Calculated properties

According to PET-OMat-S (machine-learned potential), InGa₃S₆ in #146 has a transverse speed of sound in a polycrystal of 2.243 km/s and an elastic Debye temperature of 278.3 K.
At the SevenNet-l3i5 (machine-learned potential) level, Al₃GaTeSeS₂ in #1 shows a transverse speed of sound in a polycrystal of 2.122 km/s and an elastic Debye temperature of 235.9 K.
At the GGA-PBEsol level, Ga₄As₃P in #215 shows a transverse speed of sound in a polycrystal of 3.004 km/s and an elastic Debye temperature of 354.1 K.
According to GGA-PBE, Zn2SnSiO6 in Cm has a transverse speed of sound in a polycrystal of 2.714 km/s and an elastic Debye temperature of 389.9 K.